Calculated properties

[hybrid DFT (HSE06)] LiGaZrSn2Ta2O13 in P21: formation energy = -2.45 eV/atom
[r2SCAN+U] Co2ScAl3O8 in P4332, neutral O vacancy: change of the net moment by a vacancy = 0.00 μB
[DFT (r2SCAN)] Ti₂TcAl in Cmcm, #63: magnetic moment = 0.00 μB/atom
[DFT (r2SCAN)] Cu₃PS₄ in Pmn2₁, #31: formation energy = -0.37 eV/atom
[DFT (r2SCAN)] SrZn₂As₂ in P3̄m1, #164: formation energy = -0.82 eV/atom
[r2SCAN, against HSE06's band edges] Al₄AsP₃ in P6₃mc, #186, Si substitutional on P: defect's donor level, below the conduction-band bottom = 2.29 eV, defect's acceptor level, above the valence-band top = 0.67 eV, defect's deepest level, from the nearer band edge = 0.67 eV, peak energy of the acceptor's emission = 1.58 eV, defect's classical barrier to capture = 3.03 eV
[DFT (r2SCAN)] Zr₃Sn₂ON in P2/m, #10: volume = 17.1 Å³/atom
[DFT (r2SCAN)] AlCr₃O₆ in R3̄, #148: density = 4.81 g/cm³, cohesive energy = 5.64 eV/atom
[RPBE] Lu₂Pd₂In in P4/mbm, #127, (201) surface plane: adsorption energy of C by RPBE = 2.90 eV, adsorption energy of CH3 by RPBE = 0.62 eV, adsorption energy of C less that of CH3 by RPBE = 2.28 eV
[DFT (r2SCAN)] CaSn₂Sb₂ in R3̄m, #166: density = 5.57 g/cm³, energy above competing phases = -5 meV/atom, cohesive energy = 3.17 eV/atom, states at Fermi level = 0.06 per eV per atom
[DFT (r2SCAN)] PbZr₂O₆ in Pbca, #61: formation energy = -2.79 eV/atom
[HSE06 with spin-orbit coupling] Na₂Cu₂MgZnTe₄ in P2₁/m, #11: excess of the least direct gap over the band gap by HSE06 with spin-orbit coupling = 0.04 eV, narrowing of HSE06's band gap by spin-orbit coupling = 0.07 eV
[DFT (r2SCAN)] Sc₁₄Hf₃Zn₃₁ in P3m1, #156: shear modulus = 50 GPa, Young's modulus = 125 GPa
[DFT (r2SCAN)] MgScHf2N4 in I-4m2: volume = 11.2 Å³/atom
[r2SCAN+rVV10] Mg2GeO4 in Pnma, (100) surface: ionization potential = 5.94 eV
[DFT (r2SCAN)] NaCl-type SrO: mean surface energy of the equilibrium shape = 0.62 J/m², share of the equilibrium shape on its main form of face = 100 %, flatness of the equilibrium shape = 1, elongation of the equilibrium shape = 1, sphericity of the equilibrium shape = 0.81, formation energy of a 5 nm particle = -2.876 eV per atom
[r2SCAN+rVV10] KSc12Mg12B42 in P-62m: magnetic moment = 0.00 μB/atom
[hybrid DFT (HSE06)] fayalite (Fe₂SiO₄): formation energy = -2.17 eV/atom [expt.: formation enthalpy -1479.4 kJ/mol (298.15 K)]
[DFT (r2SCAN)] Na₂ZnGeS₄ in Pc, #7: calculated band gap = 3.11 eV
[a learned potential, on slabs that it relaxed and DFT didn't] LaMoSbO₆ in P2₁/m, #11: mean surface energy of the equilibrium shape, from slabs that a learned potential relaxed and DFT didn't = 0.40 J/m², share of the equilibrium shape on its main form of face, from slabs that a learned potential relaxed and DFT didn't = 50 %, flatness of the equilibrium shape, from slabs that a learned potential relaxed and DFT didn't = 2.27, elongation of the equilibrium shape, from slabs that a learned potential relaxed and DFT didn't = 1.03, sphericity of the equilibrium shape, from slabs that a learned potential relaxed and DFT didn't = 0.78
[r2SCAN+rVV10] Ba₂O in P4/nmm, #129, (001) surface plane: surface energy = 0.24 J/m2
[HSEsol] NaTh₂P₃ in Immm, #71: volume = 25.3 Å³/atom
[hybrid DFT (HSE06)] Cs₄In₃AlSi₂P₈ in I222, #23: calculated least direct gap = 2.40 eV
[DFT (r2SCAN)] Nd₂Te₃O₁₂ in C2/c, #15: energy of a vacancy of O in a face = 0.49 eV